Computed values

compound; system; method; remark; relaxed final depth of the retained Xe beneath the highest host atom (above = negative) [Å]; distance from the Xe that stays to the nearest Si atom (after relaxing) [Å]; post-relaxation number of broken bonds between the remaining slab atoms; post-relaxation number of new bonds between the remaining slab atoms
bare Si(100), with buckled dimers (p(2×2)); one impact of a neutral 50 eV Xe atom, incident along the normal, aimed at a point 0.1 Å from the highest Si atom, on a line that passes 0.10 Å from Si at the top and 1.82 Å from Si 1.4 Å below the top, slab at 0 K; r2SCAN molecular dynamics; "not checked against measurements; the slab is thin for this impact; not converged with the k-mesh; one trajectory, not a mean"; 4.4; 3.01; 15; 26